Ti$_2$GeSi$_3$ in Pmmn, orthorhombic (600 K) was studied in r²SCAN (remark: metallic, and in good metals electrons carry most of the heat; by r2SCAN, their part is 38 W/(m K) at 300 K; the lattice part leaves out scattering by electrons, so may be too high), where its phononic part of the thermal conductivity equals 9.4 W m⁻¹ K⁻¹, its isotopically pure lattice thermal conductivity equals 9.8 W m⁻¹ K⁻¹, its κ$_L$ at 100 nm grain size equals 7.3 W m⁻¹ K⁻¹, its lattice thermal diffusivity equals 3.4 mm²/s, its C$_V$/V equals 2.73 MJ/(m³ K) and its heat-capacity-weighted mean anharmonic linewidth relative to frequency (%) equals 1.4.
P-type conduction in Bi$_3$SbS$_6$ in P2$_1$/m, monoclinic was studied in HSE06+SOC, where its peak τ-scaled power factor σS²/τ at room temperature equals 9.2 ×10¹⁰ W/(m K² s), its peak τ-scaled power factor σS²/τ at 600 K equals 17 ×10¹⁰ W/(m K² s) and its peak τ-scaled power factor σS²/τ at 900 K equals 22 ×10¹⁰ W/(m K² s).
tungstia (WO$_3$) in P2$_1$2$_1$2$_1$, orthorhombic was studied in r²SCAN (remark: signs depend on the cell's orientation), where its piezoelectric constant d14 equals 5.7 pC/N, its piezoelectric constant d25 equals -3.2 pC/N and its piezoelectric constant d36 equals 1.5 pC/N.
Within r2SCAN+SOC, electron carriers in double perovskite LiLa$_2$SbO$_6$ is found to have a thermopower S with 1e+18 carriers/cm³ at room temperature of -508 μV/K, a thermopower S with 1e+19 carriers/cm³ at room temperature of -312 μV/K, a thermopower S with 1e+20 carriers/cm³ at room temperature of -136 μV/K and a thermopower S with 1e+21 carriers/cm³ at room temperature of -30 μV/K.
Within r²SCAN, BaCuAl$_2$ in Cmcm, orthorhombic is found to have a plasma energy ħω_p along a of 4.5 eV, a b-axis plasma energy of 3.3 eV and a Drude plasma energy ħω_p in the c direction of 4.6 eV.
Within r²SCAN, Ba$_2$Cu(PO$_4$)$_2$ in C2/m, monoclinic is found to have a P rms displacement from equilibrium along a, ⟨u_a²⟩^(1/2), at 298 K of 0.078 Å, a square root of the b-axis mean-square displacement of P at 298 K of 0.083 Å, a r.m.s. amplitude of thermal vibration of P along the c-axis at T = 298 K of 0.086 Å, an O rms displacement from equilibrium along a, ⟨u_a²⟩^(1/2), at 298 K of 0.098 Å, a square root of the b-axis mean-square displacement of O at 298 K of 0.114 Å and a r.m.s. amplitude of thermal vibration of O along the c-axis at T = 298 K of 0.113 Å.
Within r2SCAN+SOC, electron carriers in zinc metavanadate (ZnV$_2$O$_6$) in P$\bar{1}$, triclinic is found to have a peak τ-scaled power factor σS²/τ at room temperature of 11 ×10¹⁰ W/(m K² s), a peak τ-scaled power factor σS²/τ at 600 K of 20 ×10¹⁰ W/(m K² s) and a peak τ-scaled power factor σS²/τ at 900 K of 21 ×10¹⁰ W/(m K² s).
Ba$_4$Zr$_3$O$_{10}$ in I4/mmm, tetragonal (300 K) was studied in r²SCAN, where its phonon frequency below which 50% of the heat is carried equals 102 cm⁻¹ and its phonon frequency below which 90% of the heat is carried equals 305 cm⁻¹.